Ti<sub>3</sub>ScK<sub>4</sub>Te<sub>8</sub> (space group R-3m, #166) | r2SCAN (remark: the magnetic order is undecided) | magnetization M: 0.2 Bohr magnetons per atom
IrO<sub>3</sub> (space group Fd-3m, #227) | r2SCAN | atomic volume: 16 Å³/atom
FeF<sub>3</sub> (space group P2<sub>1</sub>/m, #11) | r2SCAN+U | magnetization M: 0.0 Bohr magnetons per atom
AlF (space group P4/mmm, #123) | r2SCAN | density ρ: 2.81 g/cm3 | E<sub>hull</sub> (compound itself excluded from the hull): 78 meV per atom | energy of cohesion: 4.74 eV/atom | total DOS at the Fermi energy: 0.14 per eV per atom
VCuBiO<sub>6</sub> (space group P-1, #2) | r2SCAN+rVV10 | atomic volume: 12 Å³/atom
WAg<sub>2</sub>Cs<sub>4</sub>SiS<sub>8</sub> (space group C2, #5) | HSE06 | density ρ: 3.83 g/cm3 | E<sub>hull</sub> (compound itself excluded from the hull): 36 meV per atom
Rh<sub>3</sub>YB<sub>2</sub> (space group P6/mmm, #191) | r2SCAN | magnetization M: 0.0 Bohr magnetons per atom
InSn2Te (space group P-3m1) | r2SCAN+rVV10 | formation energy from the elements: -0.2 eV/atom
NbCO4 (space group P21/c) | r2SCAN+rVV10 | formation energy from the elements: -2.2 eV/atom
MoFe<sub>2</sub>O<sub>6</sub> (space group Cc, #9) | r2SCAN+U | formation energy from the elements: -1.7 eV/atom
WMn<sub>2</sub>O<sub>7</sub> (space group C2/c, #15) | r2SCAN+U+rVV10 | magnetization M: 0.0 Bohr magnetons per atom
MnCs<sub>4</sub>Cl<sub>6</sub> (space group R-3c, #167), (12-32) face | r2SCAN+U+rVV10 | E<sub>surf</sub>: 0.3 J m-2
RuCrTe<sub>3</sub> (space group P2<sub>1</sub>/m, #11) | r2SCAN+rVV10 | density ρ: 7.65 g/cm3 | E<sub>hull</sub> (compound itself excluded from the hull): 83 meV per atom | energy of cohesion: 3.93 eV/atom | total DOS at the Fermi energy: 0.31 per eV per atom
GaAgSc (space group P6<sub>3</sub>/mmc, #194) | r2SCAN+rVV10 (remark: the magnetic order is undecided) | site magnetic moment (max.): 0.11 Bohr magnetons | magnetisation μ<sub>0M</sub>: 0.03 T | absolute value of the spin polarization at E<sub>F</sub>: 30 % | magnetic energy difference ΔE = E<sub>other</sub> − E<sub>FM</sub> (lowest-energy other order): 0.9 meV per magnetic atom
Nb<sub>2</sub>RuSr<sub>2</sub>KO<sub>9</sub> (space group P2/m, #10) | PBEsol | density ρ: 5.71 g/cm3 | E<sub>hull</sub> (compound itself excluded from the hull): 21 meV per atom | total DOS at the Fermi energy: 0.28 per eV per atom
In<sub>3</sub>BiTe<sub>6</sub> (space group R-3m, #166) | r2SCAN+rVV10 | formation energy from the elements: -0.3 eV/atom